First-principles data

At the r²SCAN + defect scattering theory level, a substitutional chlorine impurity at the calcium site (ClCa) in Al4Ca (#139) (remark: not checked against measurements) shows an orientationally averaged specific residual resistivity (dilute limit) of 10.3 μΩ cm per at.%, a dρ_0,a/dc (c → 0) of 5.40 μΩ cm per at.% and an out-of-plane (c-axis) residual resistivity per at.%, dilute limit of 20.1 μΩ cm per at.%.

According to r²SCAN+rVV10, the etch step (*Ge)2SiF2 + F2(g) → (*Ge)SiF3 + *GeF (F2 breaking the Si-Ge back bond; once the site has reacted with 1 F2; Ge in place of two of the site's Si neighbours) on Si(100)-(2×1):F with one F on each dimer atom (1.18 nm² surface cell) has a bond distance of the new Si–F bond in the final state of 1.57 Å and a bond distance of the new Ge–F bond in the final state of 1.84 Å.

At the HSE06-D3(BJ)//r²SCAN+rVV10 level, the reaction Al(acac)* + 2 F* → Al vacancy + AlF2(acac)(g) at a top Al atom (originally bonded to 5 F) on α-AlF3(01-12) at its fivefold-coordinated site (1.92 nm² surface cell) (remark: not checked against measurements) shows an energy to desorb the etch product of 5.24 eV.

At the RPBE//r²SCAN+rVV10 level, the reaction Y* + WCl6(g) → [1 W in Y's place, with 3 Cl adsorbed]* + YCl3(g) at a top Y atom (originally bonded to 5 O) on clean (111) surface of bixbyite Y2O3 (1.94 nm² surface cell) (remark: not checked against measurements) shows a conversion reaction energy of -6.62 eV.

According to scalar-relativistic LDA, the isolated neutral Ni–La diatomic system (lowest electronic state found, head-on collision, vs. center-of-mass energy) (remark: not checked against measurements) has a r_min at 1000 eV of 0.633 Å and a r_min at 3000 eV of 0.4547 Å.

At the HSE06 on r²SCAN+rVV10 geometries level, NaCl-type AlN with Nd substituting 8.33% of the cations (fully relaxed, single Al44Nd4N48 SQS) (remark: not checked against measurements; 4f levels left out) shows a valence-band maximum relative to that of the wurtzite phase, aligned at the anions of 0.57 eV and a shift of the conduction band minimum from its wurtzite-phase value, referenced to the anions of -0.51 eV.

According to a collision-limit estimate on r²SCAN-D4//PBE0-D3(BJ), the gas-phase reaction CrO2(OEt)2 → CrO2(OEt) + OEt (remark: not checked against measurements) has a log10 k∞ (s⁻¹), upper bound, 200 °C of -14.8, a log10 k∞ (s⁻¹), upper bound, 300 °C of -8.6 and a log10 k∞ (s⁻¹), upper bound, 400 °C of -4.2.

At the r²SCAN on r²SCAN+rVV10 geometries level, a surface Mg atom (bonded to 5 O, and to N of the adsorbate; level with the adsorbate-free surface's top heavy atom) beside reacted trisilylamine (rearranged) on pristine MgO(100) (adsorption density 0.71 nm⁻²) (remark: other products may be lower) shows a Mg Bader charge (ground state) of 1.66 e and a Bader charge on Mg in the core-hole state, including the charge of the hole of 2.27 e.

At the harmonic transition-state theory on rev-vdW-DF2 level, the reaction Mo((CH3)3CNH)((CH3)3CN)(NH2)* + H* → Mo((CH3)3CN)(NH2)* + (CH3)3CNH2* on Mo/N-terminated β-Mo2N(001) (remark: this method missed its lab check on barriers; the program warned about an electronic state; the saddle is only one stage's, and another may be higher; DFT didn't follow the whole path) shows a log10 of the forward rate constant in site⁻¹ s⁻¹ at 200 °C and unit coverages of -9.7, a log10 of the forward rate constant in site⁻¹ s⁻¹ at 300 °C and unit coverages of -5.6, a log10 of the forward rate constant in site⁻¹ s⁻¹ at 400 °C and unit coverages of -2.8 and a log10 kb (s⁻¹ per site, unit coverages) at 300 °C of -4.1.

According to PBEsol + Landauer transport, RhAl (CsCl structure) Σ3 (55-1)/(117)[1-10] ATGB (remark: the same calculation in r2SCAN missed its lab check on pure metals' clean boundaries) has a specific resistance of 3.94 fΩ m², a ⟨R⟩ for electrons impinging from the (55-1) grain of 61.9 %, a ⟨R⟩ for electrons impinging from the (117) grain of 65.7 % and an area-normalised Landauer conductance, G/A of 0.1619 ×10¹⁵ S/m².

According to r²SCAN ΔSCF on r²SCAN+rVV10 geometries, a Si atom (bonded to O and 3 C) of intact adsorbed SiMe3(OMe) on bare Cu(111) (coverage 1.14 per nm²) (remark: its lab check passed, but had no case like this; the hole is probably overscreened in this small cell) has a Si 2p3/2 core-level binding energy relative to EF (calibrated against one experimental peak) of 101.23 eV.

At the optB88-vdW//rev-vdW-DF2 level, BH2F(a) → BH2(a) + F(a) on the Rh(111) facet (remark: the same calculation in rev-vdW-DF2 missed its lab check; the path may rise further; only an estimate, as no saddle converged) shows a forward activation barrier from the adsorbed reactant of 0.00 eV and an energy of the activated complex relative to the reactant in the gas phase of -0.15 eV.

At the transition-state theory on r²SCAN+rVV10 level, the reaction Si2H6(g) → Si2H5* + H* (dissociative adsorption; Si2H5 goes to the Ge atom and H to the Si atom) at two bonded surface atoms (bare Si and bare Ge) on Si(110) with H termination away from the reaction site (1.25 nm² surface cell) (remark: this method missed its lab check on barriers) shows a common logarithm of the rate constant in s⁻¹ for the adsorbed reactant to cross the barrier at 800 °C of 10.5 and a common logarithm of the rate constant in s⁻¹ for the adsorbed reactant to cross the barrier at 1000 °C of 10.8.

At the scalar-relativistic LDA level, the isolated neutral He–Nb diatomic system (lowest electronic state found, relative to the separated-atom limit) (remark: not checked against measurements) shows a V(r = 1.3 Å) of 4.225 eV, a V(r = 1.4 Å) of 2.335 eV, a V(r = 1.5 Å) of 1.181 eV, a V(r = 1.6 Å) of 0.506 eV, a V(r = 1.8 Å) of -0.048 eV and a V(r = 2 Å) of -0.134 eV.

At the transition-state theory on rev-vdW-DF2//r²SCAN+rVV10 (no better than guessing on published processes) level, the initial uptake of methoxo(methyl)bis(methylcyclopentadienyl)hafnium after the inhibitor (dimethylamino)trimethylsilane (100 Pa; a layer with a one-molecule gap in each cell wherever it stays) on adsorbate-free W(110) against non-crystalline Si3N4 with 4.3 NH2 and 4.3 NH per square nanometre (p_precursor = 10 Pa) (remark: this method missed its lab check on sticking probabilities; first steps on ideal surfaces, not a film's selectivity; one patch of a glass that a learned potential made; the limits are for a further step that takes 1 s or no time; the slab has a lower form; this approach missed its lab check on selectivity; uptake on W(110) is rough) shows a lower estimate of log10 of the relative uptake rate, W(110) vs. Si3N4, at T = 250 °C of 6.2, a lower estimate of log10 of the relative uptake rate, W(110) vs. Si3N4, at T = 350 °C of 3.3, a maximum log10 ratio of uptake rates, W(110) over Si3N4, at 250 °C (upper bound) of 10.1 and a maximum log10 ratio of uptake rates, W(110) over Si3N4, at 350 °C (upper bound) of 9.9.

At the DFT-LDA level, Ge-doped wurtzite Al0.67Sc0.33N with Ge on 12.5% of cation sites and charge-compensating vacancies on 4.17% of cation sites (σ = 0, monodomain, single SQS configuration, Al24Sc16Ge6N48) (remark: not checked against measurements) shows an elastic modulus C11 of 271 GPa, an elastic modulus C12 of 138 GPa, an elastic modulus C13 of 115 GPa, an elastic modulus C33 of 191 GPa and an elastic modulus C44 of 88 GPa.